First-principles data

Compound; System; Theory; Remark; Result
amorphous phase of In-Ga-Zn-O with 1:2:1 cation stoichiometry; "O atom (bonded to 2 In and 1 Ga; 3.01 Å from the defect) at interstitial H (charge -1; as H on metal; nearest metals Ga at 1.6 Å, Zn at 2.2 Å, Zn at 2.6 Å, Ga at 3.1 Å and Ga at 3.2 Å)"; r2SCAN; "such values missed their lab check; a learned potential made the glass; usually not the lowest form at this charge; includes a lasting rearrangement of the glass"; "¹⁷O QCC (C_Q) 5.36 MHz; asymmetry η_Q of the quadrupole coupling tensor 0.47"
amorphous InGaO_x (In/Ga = 1/5); "O atom (bonded to 3 Ga; 3.54 Å from the defect) at an O vacancy (charge +2; the missing O was bonded to 1 In and 2 Ga; nearest metals Ga at 1.7 Å, Ga at 2.3 Å, In at 2.5 Å, Ga at 3.0 Å and Ga at 3.2 Å)"; r2SCAN; "such values missed their lab check; a learned potential made the glass"; "¹⁷O QCC (C_Q) 5.11 MHz; asymmetry η_Q of the quadrupole coupling tensor 0.51"
amorphous InZnO_x (In/Zn = 1/5); "O atom (bonded to 4 Zn; 2.68 Å from the defect) at interstitial H (charge +1; as a hydroxyl; nearest metals Zn at 2.4 Å, Zn at 2.4 Å, Zn at 2.5 Å, Zn at 2.8 Å and Zn at 2.8 Å)"; r2SCAN; "such values missed their lab check; a learned potential made the glass"; "¹⁷O QCC (C_Q) -2.07 MHz; asymmetry η_Q of the quadrupole coupling tensor 0.32"
amorphous In-Ga-Zn oxide (In:Ga:Zn = 3:2:1); O atom (bonded to 3 In and 1 Ga at 1.94 to 2.50 Å), defect-free, quenched sample 5; HSE06 on r²SCAN geometries; "such values missed their lab check; a learned potential made the glass"; ¹⁷O QCC (C_Q) 4.16 MHz
amorphous In-Ga-Zn oxide (In:Ga:Zn = 2:1:3); "O atom (bonded to 2 In and 2 Zn; 2.72 Å from the defect) at an O vacancy (charge +2; the missing O was bonded to 2 In and 2 Zn; nearest metals Zn at 2.1 Å, In at 2.3 Å, In at 2.3 Å, Zn at 2.4 Å and Zn at 3.5 Å)"; r2SCAN; "such values missed their lab check; a learned potential made the glass"; "¹⁷O QCC (C_Q) 2.38 MHz; asymmetry η_Q of the quadrupole coupling tensor 0.48"
amorphous InGaO_x (In/Ga = 1/2); "O atom (bonded to 1 In and 2 Ga; 3.33 Å from the defect) at an O vacancy (charge 0; the missing O was bonded to 1 In and 3 Ga; nearest metals Ga at 1.6 Å, Ga at 1.7 Å, Ga at 2.3 Å, In at 2.7 Å and Ga at 3.2 Å)"; r2SCAN; "such values missed their lab check; a learned potential made the glass"; "¹⁷O QCC (C_Q) 4.99 MHz; asymmetry η_Q of the quadrupole coupling tensor 0.53"
amorphous InZnO_x (In/Zn = 5/1); "O atom (neighbours In at 2.07 Å (which has 5 O), In at 2.14 Å (5 O), In at 2.17 Å (6 O), In at 2.64 Å (6 O); 2.57 Å from the defect) at an O vacancy with one H 2.8 Å away (charge -1; as H on metal; the missing O was bonded to 3 In; the metals nearest to the vacant site are In at 1.5 Å, In at 1.9 Å, In at 2.3 Å, In at 2.8 Å and In at 3.4 Å)"; r2SCAN; "such values missed their lab check; a learned potential made the glass; metals trap two of the electrons, and in HSE06 such forms are almost never as stable as charge +1"; "¹⁷O QCC (C_Q) 4.42 MHz; asymmetry η_Q of the quadrupole coupling tensor 0.83"
amorphous InGaZnO4; "O atom (bonded to 1 Ga and 3 Zn; 3.81 Å from the defect) at interstitial H (charge +1; as a hydroxyl; nearest metals In at 2.5 Å, Zn at 2.5 Å, Zn at 2.5 Å, Ga at 2.8 Å and Zn at 3.1 Å)"; r2SCAN; "such values missed their lab check; a learned potential made the glass"; "¹⁷O QCC (C_Q) -1.36 MHz; asymmetry η_Q of the quadrupole coupling tensor 0.61"
amorphous In-Ga oxide (In:Ga = 2:1); "O atom (bonded to 2 In and 1 Ga; 2.71 Å from the defect) at an O vacancy (charge 0; the missing O was bonded to 4 In; nearest metals In at 1.7 Å, In at 1.9 Å, In at 2.3 Å, In at 2.4 Å and Ga at 3.5 Å)"; r2SCAN; "such values missed their lab check; a learned potential made the glass; it may ionize in a larger cell"; "¹⁷O QCC (C_Q) 5.22 MHz; asymmetry η_Q of the quadrupole coupling tensor 0.49"
amorphous InZnO_x (In/Zn = 2/1); "O atom (neighbours Zn at 1.97 Å (which has 4 O), In at 2.15 Å (4 O), In at 2.22 Å (6 O), In at 2.34 Å (6 O); 2.69 Å from the defect) at an O vacancy (charge +2; the missing O was bonded to 3 In; nearest metals In at 2.0 Å, In at 2.5 Å, In at 3.4 Å, In at 3.5 Å and In at 3.7 Å)"; HSE06 on r²SCAN geometries; "such values missed their lab check; a learned potential made the glass; the sign means little, as η is near 1"; "¹⁷O QCC (C_Q) -4.06 MHz; asymmetry η_Q of the quadrupole coupling tensor 1"
amorphous In-Ga-Zn oxide (In:Ga:Zn = 1:3:6); "O atom (bonded to 2 Ga and 1 Zn; 3.68 Å from the defect) at interstitial H (charge +1; as a hydroxyl; nearest metals Zn at 2.4 Å, Zn at 2.4 Å, Zn at 2.5 Å, In at 2.8 Å and Ga at 2.8 Å)"; r2SCAN; "such values missed their lab check; a learned potential made the glass; includes a lasting rearrangement of the glass"; "¹⁷O QCC (C_Q) 4.45 MHz; asymmetry η_Q of the quadrupole coupling tensor 0.61"
amorphous InGaO_x (In/Ga = 1/1); "O atom (bonded to 3 In; 3.35 Å from the defect) at an O vacancy with one H 2.1 Å away (charge -1; as H on metal; the missing O was bonded to 2 In and 1 Ga; the metals nearest to the vacant site are Ga at 1.6 Å, In at 2.0 Å, In at 2.2 Å, In at 3.7 Å and Ga at 3.7 Å)"; r2SCAN; "such values missed their lab check; a learned potential made the glass; it may ionize in a larger cell; metals trap two of the electrons, and in HSE06 such forms are almost never as stable as charge +1"; "¹⁷O QCC (C_Q) 5.83 MHz; asymmetry η_Q of the quadrupole coupling tensor 0.34"
amorphous GaZnO_x (Ga/Zn = 1/2); "O atom (bonded to 1 Ga and 3 Zn; 3.09 Å from the defect) at an O vacancy holding two H (charge +2; as one H on metal and a hydroxyl; the missing O was bonded to 4 Zn; nearest metals Zn at 1.8 Å, Zn at 1.9 Å, Zn at 2.1 Å, Zn at 2.4 Å and Zn at 3.4 Å)"; LAK on r²SCAN geometries; "such values missed their lab check; a learned potential made the glass"; ¹⁷O QCC (C_Q) 2.04 MHz
amorphous GaZnO_x (Ga/Zn = 5/1); "O atom (bonded to 2 Ga and 1 Zn; 3.66 Å from the defect) at an O vacancy holding one H (charge -1; as H on metal; the missing O was bonded to 2 Ga and 1 Zn; nearest metals Ga at 1.4 Å, Ga at 1.8 Å, Zn at 2.8 Å, Ga at 3.2 Å and Ga at 3.3 Å)"; LAK on r²SCAN geometries; "such values missed their lab check; a learned potential made the glass; metals trap two of the electrons"; ¹⁷O QCC (C_Q) 5.80 MHz
Ga2O3 in the amorphous phase; "O atom (bonded to 3 Ga; 3.48 Å from the defect) at interstitial H (charge +1; as a hydroxyl; nearest metals Ga at 2.4 Å, Ga at 2.4 Å, Ga at 2.5 Å, Ga at 2.5 Å and Ga at 2.6 Å)"; HSE06 on r²SCAN geometries; "such values missed their lab check; a learned potential made the glass"; ¹⁷O QCC (C_Q) 6.98 MHz
amorphous phase of In-Ga-Zn-O with 10:1:1 cation stoichiometry; "O atom (bonded to 4 In; 3.51 Å from the defect) at an O vacancy (charge +2; the missing O was bonded to 3 In and 1 Zn; nearest metals In at 2.0 Å, Zn at 2.2 Å, In at 2.2 Å, In at 2.9 Å and Zn at 3.1 Å)"; r2SCAN; "such values missed their lab check; a learned potential made the glass; includes a lasting rearrangement of the glass"; "¹⁷O QCC (C_Q) 2.38 MHz; asymmetry η_Q of the quadrupole coupling tensor 0.84"
amorphous phase of In-Ga-Zn-O with 2:1:2 cation stoichiometry; "O atom (bonded to 2 In and 1 Ga; to 2 In, 1 Ga and 1 Zn without the defect; 2.80 Å from the defect) at an O vacancy holding one H (charge +1; as H on metal; the missing O was bonded to 1 Ga and 3 Zn; nearest metals Zn at 2.0 Å, Zn at 2.2 Å, Ga at 2.3 Å, Zn at 2.7 Å and Zn at 3.3 Å)"; HSE06 on r²SCAN geometries; "such values missed their lab check; a learned potential made the glass"; ¹⁷O QCC (C_Q) 2.49 MHz
amorphous GaZnO_x (Ga/Zn = 2/1); "O atom (bonded to 3 Ga; 3.01 Å from the defect) at an O vacancy with one H 3.4 Å away (charge +1; as H on metal; the missing O was bonded to 2 Ga and 1 Zn; the metals nearest to the vacant site are Ga at 1.7 Å, Ga at 2.0 Å, Zn at 2.1 Å, Ga at 3.3 Å and Zn at 3.4 Å)"; LAK on r²SCAN geometries; "such values missed their lab check; a learned potential made the glass"; ¹⁷O QCC (C_Q) 4.16 MHz
amorphous GaZnO_x (Ga/Zn = 1/1); "O atom (bonded to 2 Ga and 1 Zn; 3.02 Å from the defect) (the lower in coupling of 2 such) at an O vacancy holding two H (charge 0; as two H on metals; the missing O was bonded to 2 Ga and 1 Zn; nearest metals Ga at 1.8 Å, Ga at 2.1 Å, Zn at 2.1 Å, Ga at 3.5 Å and Zn at 3.7 Å)"; LAK on r²SCAN geometries; "such values missed their lab check; a learned potential made the glass"; ¹⁷O QCC (C_Q) 4.11 MHz
amorphous In-Ga-Zn oxide (In:Ga:Zn = 2:3:1); "O atom (bonded to 3 Ga; 3.05 Å from the defect) at an O vacancy with one H 2.9 Å away (charge -1; as H on metal; the missing O was bonded to 1 In and 2 Ga; the metals nearest to the vacant site are Ga at 1.4 Å, Ga at 1.6 Å, In at 2.2 Å, Ga at 2.8 Å and Ga at 3.5 Å)"; LAK on r²SCAN geometries; "such values missed their lab check; a learned potential made the glass; metals trap two of the electrons, and in HSE06 such forms are almost never as stable as charge +1"; ¹⁷O QCC (C_Q) 4.23 MHz
amorphous InZnO_x (In/Zn = 1/1); "O atom (bonded to 1 In and 3 Zn; 3.19 Å from the defect) at an O vacancy holding one H (charge +1; as H on metal; the missing O was bonded to 3 In and 1 Zn; nearest metals Zn at 1.8 Å, In at 2.2 Å, In at 2.3 Å, In at 2.8 Å and In at 2.9 Å)"; r2SCAN; "such values missed their lab check; a learned potential made the glass"; "¹⁷O QCC (C_Q) -1.21 MHz; asymmetry η_Q of the quadrupole coupling tensor 0.39"
amorphous In-Zn oxide (In:Zn = 1:2); "O atom (bonded to 4 Zn; 3.79 Å from the defect) at interstitial H (charge -1; as a hydroxyl; nearest metals Zn at 2.5 Å, Zn at 2.6 Å, Zn at 2.6 Å, In at 2.7 Å and In at 2.7 Å)"; LAK on r²SCAN geometries; "such values missed their lab check; a learned potential made the glass; it may ionize in a larger cell; metals trap two of the electrons, and in HSE06 such forms are almost never as stable as charge +1; includes a lasting rearrangement of the glass; the sign means little, as η is near 1"; ¹⁷O QCC (C_Q) 2.48 MHz
amorphous phase of In-Ga-Zn-O with 1:4:1 cation stoichiometry; "O atom (bonded to 3 Ga and 1 Zn; 2.95 Å from the defect) at an O vacancy (charge 0; the missing O was bonded to 2 Ga; nearest metals Ga at 1.7 Å, Ga at 1.7 Å, Zn at 2.7 Å, Ga at 2.9 Å and Zn at 3.1 Å)"; HSE06 on r²SCAN geometries; "such values missed their lab check; a learned potential made the glass; the sign means little, as η is near 1"; ¹⁷O QCC (C_Q) 1.80 MHz
amorphous phase of In-Ga-Zn-O with 3:1:1 cation stoichiometry; "O atom (bonded to 3 In and 1 Ga; 3.91 Å from the defect) at interstitial H (charge -1; as H on metal; nearest metals In at 1.7 Å, Ga at 2.4 Å, Ga at 2.9 Å, In at 2.9 Å and In at 3.2 Å)"; LAK on r²SCAN geometries; "such values missed their lab check; a learned potential made the glass; usually not the lowest form at this charge"; ¹⁷O QCC (C_Q) 1.06 MHz
amorphous phase of In-Ga-Zn-O with 5:1:3 cation stoichiometry; "O atom (bonded to 2 In and 2 Zn; 3.34 Å from the defect) at an O vacancy holding two H (charge 0; as two H on metals; the missing O was bonded to 2 In and 2 Zn; nearest metals In at 2.1 Å, Zn at 2.3 Å, In at 2.4 Å, Zn at 2.6 Å and Zn at 3.7 Å)"; LAK on r²SCAN geometries; "such values missed their lab check; a learned potential made the glass"; ¹⁷O QCC (C_Q) 2.60 MHz
amorphous GaZnO_x (Ga/Zn = 1/5); "O atom (bonded to 1 Ga and 2 Zn; 2.30 Å from the defect) at interstitial H (charge -1; as H on metal; nearest metals Zn at 1.6 Å, Zn at 1.7 Å, Zn at 3.1 Å, Zn at 3.5 Å and Ga at 3.5 Å)"; r2SCAN; "such values missed their lab check; a learned potential made the glass; usually not the lowest form at this charge; includes a lasting rearrangement of the glass"; "¹⁷O QCC (C_Q) 3.89 MHz; asymmetry η_Q of the quadrupole coupling tensor 0.14"
amorphous phase of In-Ga-Zn-O with 2:1:1 cation stoichiometry; "O atom (neighbours Zn at 1.85 Å (which has 4 O), Zn at 1.97 Å (4 O), In at 2.19 Å (5 O), Zn at 2.28 Å (5 O); 2.81 Å from the defect) at an O vacancy with one H 2.2 Å away (charge -1; as H on metal; the missing O was bonded to 1 In and 2 Ga; the metals nearest to the vacant site are Ga at 1.0 Å, Ga at 1.8 Å, In at 2.7 Å, In at 3.0 Å and Zn at 3.4 Å)"; HSE06 on r²SCAN geometries; "such values missed their lab check; a learned potential made the glass; metals trap two of the electrons, and in HSE06 such forms are almost never as stable as charge +1"; "¹⁷O QCC (C_Q) -2.59 MHz; asymmetry η_Q of the quadrupole coupling tensor 0.40"
amorphous phase of In-Ga-Zn-O with 1:1:4 cation stoichiometry; "O atom (bonded to 4 Zn; 3.14 Å from the defect) at an O vacancy with one H 4.2 Å away (charge -1; as H on metal; the missing O was bonded to 4 Zn; the metals nearest to the vacant site are Zn at 1.5 Å, Zn at 1.7 Å, In at 2.1 Å, Zn at 2.7 Å and Zn at 3.3 Å)"; LAK on r²SCAN geometries; "such values missed their lab check; a learned potential made the glass; it may ionize in a larger cell; metals trap two of the electrons, and in HSE06 such forms are almost never as stable as charge +1"; ¹⁷O QCC (C_Q) -2.12 MHz
amorphous In-Ga oxide (In:Ga = 3:1); "O atom (bonded to 4 In; 3.24 Å from the defect) at interstitial H (charge -1; as H on metal; nearest metals In at 1.8 Å, In at 2.0 Å, Ga at 2.9 Å, In at 3.1 Å and In at 3.3 Å)"; r2SCAN; "such values missed their lab check; a learned potential made the glass; usually not the lowest form at this charge"; "¹⁷O QCC (C_Q) -0.91 MHz; asymmetry η_Q of the quadrupole coupling tensor 0.76"
amorphous In-Ga-Zn oxide (In:Ga:Zn = 4:1:1); "O atom (bonded to 4 In; 3.92 Å from the defect) at an O vacancy with one H 3.7 Å away (charge -1; as H on metal; the missing O was bonded to 4 In; the metals nearest to the vacant site are Ga at 1.7 Å, In at 1.7 Å, In at 1.8 Å, In at 3.2 Å and Zn at 3.6 Å)"; LAK on r²SCAN geometries; "such values missed their lab check; a learned potential made the glass; it may ionize in a larger cell; metals trap two of the electrons, and in HSE06 such forms are almost never as stable as charge +1"; ¹⁷O QCC (C_Q) -2.34 MHz